Formula  Theory  Work of separation [J m⁻²]  Smallest cross-interface atomic separation [Å]  Contact potential difference Φ(Co2MnGa) − Φ(CuAl) [eV]
Co2MnGa(100)/CuAl(001) interface  r2SCAN+rVV10  4.75  2.32  0.37